Computed values

| Formula | Space group | Case | Theory | Remark | Result |
|---|---|---|---|---|---|
| AlTaO4 | Pbcn | interstitial Al | r2SCAN with HSE06 band edges | further charges may be stable | transition level above valence band (+3/+2) 4.19 eV; transition level below conduction band (+3/+2) 0.76 eV |
| sapphire (Al$_{2}$O$_{3}$) | - | C$_{Al}$ | PBE0 | - | transition level above valence band (+3/+2) 0.63 eV; transition level above valence band (+2/+1) 0.98 eV; transition level above valence band (+1/0) 5.13 eV; transition level above valence band (0/-1) 5.42 eV |